Calculated properties

| Crystal | Symmetry | System | Theory | Remark | Result |
|---|---|---|---|---|---|
| CoNi | Pmmn | neutral Co vacancy (next to 4 Co and 8 Ni), 24-atom cell | PBEsol+DMFT | - | largest long-lived d-shell local moment in the paramagnetic state 1.141 Bohr magnetons; maximum instantaneous local moment of a d shell 1.716 Bohr magnetons |
| AgCuF3 | Pnma | (100) surface, 11.1 Å film | PBEsol+DMFT | - | largest long-lived d-shell local moment in the paramagnetic state 0.964 Bohr magnetons; maximum instantaneous local moment of a d shell 0.984 Bohr magnetons |
| Ta3WMn2 | - | thin film exposing the (101) face, about 12 Å thick ({310} on the underlying cubic axes) | PBEsol+DMFT | - | largest long-lived d-shell local moment in the paramagnetic state 3.243 Bohr magnetons; maximum instantaneous local moment of a d shell 3.476 Bohr magnetons |
| monoclinic MnAsSe4 | C2/m | 2D form, 2 layers | PBEsol+DMFT | - | largest long-lived d-shell local moment in the paramagnetic state 2.882 Bohr magnetons; maximum instantaneous local moment of a d shell 3.180 Bohr magnetons |
| LiZrRhPb | F-43m | - | PBEsol+DMFT | - | largest long-lived d-shell local moment in the paramagnetic state 0.024 Bohr magnetons; maximum instantaneous local moment of a d shell 1.185 Bohr magnetons |
| chalcopyrite CdSiP2 | - | substitutional Fe impurity at the Cd site (Fe_Cd), 1 in 10 | PBEsol+DMFT | - | largest long-lived d-shell local moment in the paramagnetic state 3.782 Bohr magnetons; maximum instantaneous local moment of a d shell 3.827 Bohr magnetons |
| orthorhombic TiCu4 | Pnma | (001) surface, 6.4 Å film | PBEsol+DMFT | - | largest long-lived d-shell local moment in the paramagnetic state 0.231 Bohr magnetons; maximum instantaneous local moment of a d shell 1.698 Bohr magnetons; mass enhancement factor 1.162 |
| trigonal Hf2Zr3CrN6 | P-3m1 | substitutional Mo impurity at the Hf site (Mo_Hf), 1 in 6 | PBEsol+DMFT | - | largest long-lived d-shell local moment in the paramagnetic state 2.480 Bohr magnetons; maximum instantaneous local moment of a d shell 2.791 Bohr magnetons |
| LiFeW2O8 | C2/c | - | PBEsol+DMFT | not the ground state | largest long-lived d-shell local moment in the paramagnetic state 4.668 Bohr magnetons; maximum instantaneous local moment of a d shell 4.702 Bohr magnetons |
| cubic MoMnFeGa | F-43m | - | PBEsol+DMFT | - | largest long-lived d-shell local moment in the paramagnetic state 0.149 Bohr magnetons; maximum instantaneous local moment of a d shell 1.900 Bohr magnetons; mass enhancement factor 1.280 |
| Fe10Co12AlIn | C2/m | - | PBEsol+DMFT | - | largest long-lived d-shell local moment in the paramagnetic state 2.501 Bohr magnetons; maximum instantaneous local moment of a d shell 2.732 Bohr magnetons |
| orthorhombic Cr2Pd6Ni | Fmmm | - | PBEsol+DMFT | not the ground state | largest long-lived d-shell local moment in the paramagnetic state 3.699 Bohr magnetons; maximum instantaneous local moment of a d shell 3.901 Bohr magnetons |
| monoclinic LiTiSi2O6 | C2/c | - | PBEsol+DMFT | - | largest long-lived d-shell local moment in the paramagnetic state 0.940 Bohr magnetons; maximum instantaneous local moment of a d shell 1.325 Bohr magnetons |
| rhombohedral Cr2AlC | R-3m | (11-20) surface, 4.2 Å film | PBEsol+DMFT | - | largest long-lived d-shell local moment in the paramagnetic state 3.159 Bohr magnetons; maximum instantaneous local moment of a d shell 3.465 Bohr magnetons |
| monoclinic HCrO2 | Pc | - | PBEsol+DMFT | - | largest long-lived d-shell local moment in the paramagnetic state 2.921 Bohr magnetons; maximum instantaneous local moment of a d shell 3.059 Bohr magnetons |
| monoclinic Cr5S8 | C2/m | - | PBEsol+DMFT | not the ground state | largest long-lived d-shell local moment in the paramagnetic state 2.760 Bohr magnetons; maximum instantaneous local moment of a d shell 3.087 Bohr magnetons |
| rhombohedral Mn3GaVSe8 | R3m | neutral antisite Ga on the Se sublattice (Ga_Se) (next to 3 Mn), 26-atom cell | PBEsol+DMFT | - | largest long-lived d-shell local moment in the paramagnetic state 2.867 Bohr magnetons; maximum instantaneous local moment of a d shell 3.180 Bohr magnetons |
| Heusler Co2MnGa | Fm-3m | In substituting for Mn, 1 in 8 | PBEsol+DMFT | - | largest long-lived d-shell local moment in the paramagnetic state 3.348 Bohr magnetons; maximum instantaneous local moment of a d shell 3.549 Bohr magnetons |
| trigonal Ti8Al2CN5 | P-3m1 | substitutional O impurity at the N site (O_N) (site 3 of 3), 20% O | PBEsol+DMFT | - | largest long-lived d-shell local moment in the paramagnetic state 0.160 Bohr magnetons; maximum instantaneous local moment of a d shell 1.537 Bohr magnetons |
| monoclinic MnIn2S2Se2 | Cm | substitutional Fe impurity at the Mn site (Fe_Mn), 1 in 4 | PBEsol+DMFT | - | largest long-lived d-shell local moment in the paramagnetic state 4.360 Bohr magnetons; maximum instantaneous local moment of a d shell 4.419 Bohr magnetons |
| MgRuO4 | - | (001) film, about 8 Å thick ({101} on the underlying tetragonal axes) | PBEsol+DMFT | - | largest long-lived d-shell local moment in the paramagnetic state 1.179 Bohr magnetons; maximum instantaneous local moment of a d shell 1.951 Bohr magnetons |
| Mo3MnGa2C2 | P3m1 | - | PBEsol+DMFT | - | largest long-lived d-shell local moment in the paramagnetic state 1.819 Bohr magnetons; maximum instantaneous local moment of a d shell 2.555 Bohr magnetons |
| tetragonal FePtNi2 | P4/mmm | substitutional Al impurity at the Ni site (Al_Ni), 1 in 16 | PBEsol+DMFT | - | largest long-lived d-shell local moment in the paramagnetic state 2.660 Bohr magnetons; maximum instantaneous local moment of a d shell 2.850 Bohr magnetons |
| orthorhombic GdNiO3 | - | - | PBEsol+DMFT | - | largest long-lived d-shell local moment in the paramagnetic state 0.615 Bohr magnetons; maximum instantaneous local moment of a d shell 1.368 Bohr magnetons |
| trigonal Zr5Te6 | P-3m1 | substitutional Ru impurity at the Zr site (Ru_Zr) (site 1 of 4), 1 in 15 | PBEsol+DMFT | - | largest long-lived d-shell local moment in the paramagnetic state 0.163 Bohr magnetons; maximum instantaneous local moment of a d shell 1.520 Bohr magnetons |
| tetragonal Y2Ni4GeAs3 | P-4m2 | - | PBEsol+DMFT | - | largest long-lived d-shell local moment in the paramagnetic state 0.068 Bohr magnetons; maximum instantaneous local moment of a d shell 0.983 Bohr magnetons |
| tetragonal Ir3Rh2 | I4/mmm | (110) surface, 3.8 Å film | PBEsol+DMFT | - | largest long-lived d-shell local moment in the paramagnetic state 0.179 Bohr magnetons; maximum instantaneous local moment of a d shell 1.304 Bohr magnetons; mass enhancement factor 1.096 |
| C15 NbCr2 | - | substitutional In impurity at the Nb site (In_Nb), 1 in 8 | PBEsol+DMFT | - | largest long-lived d-shell local moment in the paramagnetic state 0.221 Bohr magnetons; maximum instantaneous local moment of a d shell 2.017 Bohr magnetons |
| orthorhombic CaMgTi4O8 | Amm2 | - | PBEsol+DMFT | - | largest long-lived d-shell local moment in the paramagnetic state 0.280 Bohr magnetons; maximum instantaneous local moment of a d shell 1.364 Bohr magnetons; mass enhancement factor 1.469 |
| Sc2Rh6B | Fm-3m | (111) surface, 4.6 Å film | PBEsol+DMFT | - | largest long-lived d-shell local moment in the paramagnetic state 0.167 Bohr magnetons; maximum instantaneous local moment of a d shell 1.227 Bohr magnetons; mass enhancement factor 1.247 |
| Ir3Si | I4/mcm | V substituting for Si, 1 in 8 | PBEsol+DMFT | - | largest long-lived d-shell local moment in the paramagnetic state 0.000 Bohr magnetons; maximum instantaneous local moment of a d shell 1.738 Bohr magnetons |
| filled β-manganese Mo3Co2N | - | neutral N vacancy (V_N), 24-atom cell | PBEsol+DMFT | - | largest long-lived d-shell local moment in the paramagnetic state 0.572 Bohr magnetons; maximum instantaneous local moment of a d shell 1.769 Bohr magnetons |